Calculated properties

Calculations on rhombohedral perovskite HgTiO₃(101̄4) surface [R3c] with r²SCAN yield a surface energy σ of 0.82 J/m².
Calculations on AuAlTeO₆ [P2/m] (no spin) with r²SCAN yield a calculated energy gap of 0.99 eV.
With PET-OMat, harmonic, on a structure that the potential relaxed and DFT didn't, we obtain for Sr₂SnC₃ [C2/m] a wavenumber of the lowest-lying q = 0 optical phonon computed with an ML potential (negative for an unstable mode) of 30 cm^-1, a ML-potential frequency of the top Gamma-point phonon excluding the LO shift of 1482 cm^-1, a minimum phonon frequency over cell-doubling q-points with a machine-learned interatomic potential (negative values denote imaginary frequencies) of 17 cm^-1, a largest imaginary phonon frequency from a machine-learning potential (given as negative, 0 if none) of 0 cm^-1, a highest phonon frequency from a machine-learned interatomic potential of 1482 cm^-1 and a mean phonon frequency ⟨ω⟩ (MLIP) of 462 cm^-1.
Calculations on TaCo₃B₂ [R3̄m] with r²SCAN yield a bulk modulus B_0 of 309 GPa.
With GGA-PBEsol, we obtain for BaCuTiTe₃ [Cmcm] an E_form of -0.86 eV per atom.
With r²SCAN, we obtain for CaNi₅N₄ [P4̄m2] a cell volume per atom of 15.1 A^3/atom.
With r²SCAN, we obtain for Na4CdOF4 [I4/mmm] a D_calc of 4.00 g/cm3, an energy relative to the most stable decomposition products of 11 meV per atom and an E_coh per atom of 3.78 eV per atom.
With r2SCAN+rVV10, we obtain for Sc₂RuZn [P4/mmm] a modulus of rigidity (G) of 52.1 GPa and a Young modulus of 135 GPa.